Formula & Space group & Case & Method & Result \\
\hline
ZnCd$_3$Se$_2$Te$_2$ & #38 & - & DFT (r2SCAN) & lowest ω$_{opt}$(Γ) (< 0 if imaginary) 30.31 cm^-1; average lattice thermal conductivity at 300 K 3.842 W/(m·K); directionally averaged lattice thermal conductivity at 300 K without isotope scattering 3.893 W/(m·K) \\
LiLa$_2$AuO$_2$Te$_2$ & #115 & +1.5% biaxial strain in the (001) plane, other dimensions held & r2SCAN+D3(BJ) & lowest ω$_{opt}$(Γ) (< 0 if imaginary) 29.74 cm^-1; direction-averaged optical dielectric constant 7.648; isotropically averaged refractive index n(λ → ∞) 2.765 \\
SrAs2O6 & C2/m & - & DFT (PBEsol) & lowest ω$_{opt}$(Γ) (< 0 if imaginary) 103.2 cm^-1; direction-averaged optical dielectric constant 3.817; isotropically averaged refractive index n(λ → ∞) 1.954 \\
ordered Sr$_{0.5}$Ca$_{0.5}$I$_2$ & #10 & +2% biaxial strain in the (100) plane, other dimensions held & SevenNet-0+D3(BJ) (machine-learned potential) & lowest ω$_{opt}$(Γ) (< 0 if imaginary) 27.17 cm^-1 \\